near-interface Ga vacancy, Al₂O₃ on As-terminated (001) In₀.₅Ga₀.₅As, 5.4 Å into In₀.₅Ga₀.₅As from interface 2, lower As-terminated (001) In₀.₅Ga₀.₅As against Al₂O₃, site bonded to 4 As / TASK (remark: one site in one model; a metastable level in HSE06; the same calculation in HSE06 missed its lab check) / (-2/-3) charge transition level above the VBM of In₀.₅Ga₀.₅As: 0.58 eV